Calculations on rhombohedral Ca₂IrPt₃ (R3̄m) with HSE06 yield an average DOS within approximately ±0.2 eV of the Fermi level of 0.292 states/eV per atom, a polycrystalline shear modulus in the Voigt-Reuss-Hill approximation of 76.99 GPa, a VRH Young's modulus of 198.1 GPa, a C11 of 260.2 GPa, a C12 of 104.9 GPa and a C13 of 92.39 GPa.
With PET-MAD-S 1.6 (machine-learned potential), we obtain for tetragonal InGa₂P₃ (I4̄m2) a lowest optical phonon frequency at Γ (imaginary shown as negative) of 75.33 cm-1, an average lattice thermal conductivity at 300 K of 47.78 W/(m K), a κ_L (⊥ c, 300 K) of 54.53 W/(m K) and an average lattice thermal conductivity of the isotopically pure crystal at 300 K of 49.93 W/(m K).
Calculations on rhombohedral ordered Cd₀.₇₅Zn₀.₂₅Se (R3m) (at 2 GPa) with r2SCAN yield a mean atomic volume of 26.3 Å3/atom.
With DD-PBE0, we obtain for hexagonal lanthanum indate (P6₃/mmc) (-1% uniaxial deformation along [112̄0]) a calculated lowest direct band-gap energy E_dir of 4.571 eV.
Calculations on rhombohedral Sr₃Ca₃SnS₈ (R3̄m) with PBEsol yield an electron effective mass of 0.35 m_0.
With SevenNet-l3i5 (machine-learned potential), we obtain for rhombohedral CsMgZnBO₃Br₂ (R3) a mean atomic volume of 26.6 Å3/atom.
With MGGAC, we obtain for monoclinic BaZrSi₂O₇ (C2) a calculated electronic band gap of 5.11 eV.
With PBEsol, we obtain for 211 MAX phase Hf₂AlC a C33 of 268.4 GPa, a C44 of 108.2 GPa, a Poisson's ratio (Hill) of 0.193, a longitudinal wave velocity of the polycrystalline aggregate of 5.376 km s⁻¹, an aggregate shear-wave velocity V_S of 3.316 km s⁻¹ and a θ_D^el of 429.7 K.
With vdW-DF-cx, we obtain for rhombohedral Cd₂Fe₃Si (R3̄m) a net magnetization of 0.99 Bohr magnetons per atom.
Calculations on tetragonal TiAg (P4/mmm) with PET-MAD-S 1.6 (machine-learned potential) yield a lowest optical phonon frequency at Γ (imaginary shown as negative) of 171.6 cm-1.
Calculations on hexagonal CaAlPO (P6₃mc) with HSE06+BSE yield an index of refraction at 589 nm (excitons included) of 2.618.
Calculations on trigonal In₄Al₂As₃Sb₃ (P3m1) with HSE06 yield a calculated electronic band gap of 0.00 eV.
With PET-OMat-S (machine-learned potential), we obtain for HfWPt4 (Pmmm) a polycrystalline shear modulus in the Voigt-Reuss-Hill approximation of 107.3 GPa, a VRH Young's modulus of 280.0 GPa, a Poisson's ratio (Hill) of 0.304, a longitudinal wave velocity of the polycrystalline aggregate of 4.423 km s⁻¹, an aggregate shear-wave velocity V_S of 2.345 km s⁻¹ and a θ_D^el of 308.4 K.
In the lab, TiO2 (rutile, P42/mnm) at ambient pressure shows a band gap of 3.05 eV (approximate). With BLYP, we obtain for rutile titania (P4₂/mnm) (at 2.5 GPa) a calculated electronic band gap of 1.81 eV.
With HSE06, we obtain for cubic Ir₄Sn₇Pb (P4̄3m) a mean atomic volume of 21.7 Å3/atom.
Calculations on tetragonal CaPd₂PSb (I4mm) with r2SCAN yield a ΔH_f of -0.79 eV atom⁻¹.
With PBEsol, we obtain for MgZn3O4 (Pm) (remark: doubtful) an ε_∞ (isotropic average) of 4.365 and a zero-frequency electronic refractive index (directional average) of 2.089.
Calculations on antiperovskite Sc₃InN (-2.4% uniaxial deformation along [110]) with r²SCAN+SOC yield an average DOS within approximately ±0.2 eV of the Fermi level of 0.466 states/eV per atom, an E_strain of 7.087 meV atom⁻¹ and a tension-positive uniaxial stress of -5.485 GPa.
With HSE06, we obtain for orthorhombic Ti₂TaW₃ (Cmmm) a ΔH_f of 0.10 eV atom⁻¹.
Calculations on HfPt2Zn (P4/mmm) with HSE06 yield an average DOS within approximately ±0.2 eV of the Fermi level of 0.293 states/eV per atom.
With PBEsol, we obtain for ZrMo2O8 (Pmn21) (+2% uniaxial strain along [010], other dimensions held) a calculated electronic band gap of 3.20 eV.
Calculations on Rh3Ga (Pm-3m) with HSE06 yield an average DOS within approximately ±0.2 eV of the Fermi level of 0.588 states/eV per atom, a ⟨v_F⟩ of 4.719 10⁵ m/s, a polycrystalline shear modulus in the Voigt-Reuss-Hill approximation of 67.93 GPa, a VRH Young's modulus of 186.3 GPa, a C11 of 284.0 GPa and a C12 of 219.6 GPa.
Calculations on trigonal MoNbCSn (P3̄m1) with PET-MAD-S 1.6 (machine-learned potential) yield a lowest optical phonon frequency at Γ (imaginary shown as negative) of 64.74 cm-1.
With LDA (VWN), we obtain for tetragonal VCuAl₂ (P4/mmm) an average DOS within approximately ±0.2 eV of the Fermi level of 0.412 states/eV per atom and a ⟨v_F⟩ of 3.732 10⁵ m/s.